Crystal & Space group & System & Method & Result \\
\hline
C1 Si1 & F-43m, cubic & [110] tensile deformation with full transverse and shear relaxation & r²SCAN & tensile Cauchy stress σ at a strain of 15% 47.4 GPa; tensile Cauchy stress σ at a strain of 17.5% 51.1 GPa; tensile Cauchy stress σ at a strain of 20% 53.7 GPa; tensile Cauchy stress σ at a strain of 22.5% 55.3 GPa; tensile Cauchy stress σ at a strain of 25% 56.3 GPa; tensile Cauchy stress σ at a strain of 27.5% 56.8 GPa \\
Ir & Fm-3m, cubic & stretched along [111] with all other stress components relaxed to a constant 4 GPa hydrostatic pressure, stress and strain in excess of their hydrostatic values & RPBE & tensile Cauchy stress σ at a strain of 1% 6.01 GPa; tensile Cauchy stress σ at a strain of 2.5% 14.2 GPa; tensile Cauchy stress σ at a strain of 5% 25.7 GPa; tensile Cauchy stress σ at a strain of 7.5% 34.8 GPa \\